Computed values

We ran r2SCAN on MnFeCoRh [F-43m] and found that its E_f is -0.26 eV atom⁻¹. We ran r2SCAN+rVV10 with HSE06 band edges on the KCl(110)/MnTe(10-10) heterojunction and found that its valence band offset of the film with respect to the substrate is -2.09 eV and its conduction band offset of the film with respect to the substrate is 3.44 eV. When Ta on Ge is measured, the Schottky barrier for electrons is 0.552 eV (n-type, sputtered, no nitrogen). When the Ta(111)/Ge(111) contact, coincidence cell 2 is calculated with r2SCAN+rVV10 with HSE06 band edges (remark: this method failed a lab check: a barrier's change between two metals on one substrate), the electron barrier height is 0.614 eV and the hole barrier height is 0.0568 eV. We ran r2SCAN+rVV10 on P63/mmc Ti(10-10) on P63mc MgTe(10-10) and found that its shortest interfacial contact distance is 2.67 Å and its potential step due to the interface dipole is -0.0224 eV. When Ti6BeGe2 [P-62m] is calculated with r2SCAN, the highest magnetic moment on any atom is 0.55 Bohr magnetons, the magnetization is 0.00 T, the Fermi-level spin polarization magnitude is 0.00 % and the lowest energy among non-FM spin configurations, referenced to FM is -16 meV per magnetic atom. We ran r2SCAN+rVV10 with HSE06 band edges on P6/mmm LaZn5(11-21) on Pmc21 AlGaN2(010) [wurtzite (10-10)] (remark: this method failed a lab check: a barrier's change between two metals on one substrate) and found that its electron barrier height is 2.11 eV and its hole barrier height is 2.28 eV. We ran r2SCAN+rVV10 with HSE06 band edges on the KF(100)/monoclinic Ga2O3(100) heterojunction and found that its valence band offset of the film with respect to the substrate is -1.88 eV and its conduction band offset of the film with respect to the substrate is 2.35 eV. When Sn2GeN4 [Fd-3m] is calculated with r2SCAN, the E_f is 0.11 eV atom⁻¹. When the Ni(001)/SnO2-terminated BaSnO3(001) interface is calculated with r2SCAN+rVV10 with HSE06 band edges, the electron barrier height is 0.0152 eV. When Fm-3m AgCl(100) on I41/a BaWO4(001) is calculated with r2SCAN+rVV10, the work of separation W_sep is 0.726 J/m², the shortest interfacial contact distance is 2.34 Å and the potential step due to the interface dipole is 0.324 eV. We ran r2SCAN+rVV10 on RuO2(100) grown on CuScO2(10-10) and found that its shortest interfacial contact distance is 1.83 Å and its potential step due to the interface dipole is 0.897 eV. We ran r2SCAN+rVV10 on KF(100) grown on PbS(100) and found that its work of separation W_sep is 0.278 J/m², its shortest interfacial contact distance is 2.75 Å and its potential step due to the interface dipole is -0.917 eV. When Ru on GaP(110) is calculated with r2SCAN with HSE06 band edges (remark: this method failed a lab check: a barrier's change between two contacts on one III–V crystal; this method failed a lab check: a barrier's change between two nitrides or other such compounds on Si or Ge), the electron barrier height is 1.11 eV and the hole barrier height is 1.12 eV. When the Al/Ge(001) interface is calculated with r2SCAN, the specific interfacial energy is 0.821 J/m². We ran r2SCAN+rVV10 with HSE06 band edges on the ZnRh2O4(110)/Zn2SnO4(010) [spinel (110)] heterojunction, coincidence cell 2 and found that its valence band offset of the film with respect to the substrate is 0.315 eV and its conduction band offset of the film with respect to the substrate is 0.434 eV. When Y3MgNi2Rh3 [I4mm] is calculated with r2SCAN, the K0 is 106 GPa.